SrLaNiRuO$_6$ in R3 by r2SCAN+U => largest atomic moment 1.67 μB, magnetisation 0.00 T, lead of parallel spins over the best other order -20 meV per magnetic atom
Na$_5$Co$_7$F$_{24}$ in P$\bar{1}$ by r2SCAN+U => largest atomic moment 3.12 μB, magnetisation 0.15 T, lead of parallel spins over the best other order -86 meV per magnetic atom
Mg$_3$MnS$_4$ in Pm$\bar{3}$m by DFT-r2SCAN => largest atomic moment 4.32 μB, magnetisation 0.00 T, lead of parallel spins over the best other order -100 meV per magnetic atom
La$_5$Sn$_3$I in P6$_3$/mcm by DFT-PBE => largest atomic moment 0.25 μB, magnetisation 0.07 T, size of the spin polarisation at Fermi level 41 %, lead of parallel spins over the best other order 14 meV per magnetic atom
BaFe$_2$N$_3$ in Cmc2$_1$ by DFT-r2SCAN (remark: the magnetic order is undecided) => largest atomic moment 3.01 μB, magnetisation 0.14 T, size of the spin polarisation at Fermi level 77 %, lead of parallel spins over the best other order -440 meV per magnetic atom
LaMnSnH in P4/nmm by r2SCAN+rVV10 => largest atomic moment 4.06 μB, magnetisation 0.00 T, size of the spin polarisation at Fermi level 0.0 %, lead of parallel spins over the best other order -186 meV per magnetic atom
Ba$_2$La$_2$Cu$_2$ZnSiO$_{10}$ in Aea2 by DFT-r2SCAN => largest atomic moment 0.53 μB, magnetisation 0.00 T, lead of parallel spins over the best other order -121 meV per magnetic atom
CdCoTc$_2$O$_6$ in Pmc2$_1$ by r2SCAN+U => largest atomic moment 2.62 μB, magnetisation 0.00 T, lead of parallel spins over the best other order -138 meV per magnetic atom